- amorphous HfO<sub>2</sub> with 6.7 OH per 100 Å² of surface, dimethylbis(methylcyclopentadienyl)hafnium adsorbed on a full inhibitor layer of acetylacetone (enol) (bound by Hacac + OH* → C5H7O2* + H2O; 3.3 per nm²), 1.19 nm² surface unit cell: r²SCAN+rVV10 (remark: one patch of a glass that a learned potential made) minimum C(molecule)–H(inhibitor) distance 2.68 angstrom, elevation of the precursor's Hf above the highest non-hydrogen atom of the undisturbed layer 2.8 angstrom, net Bader charge of the adsorbed molecule 0.00 e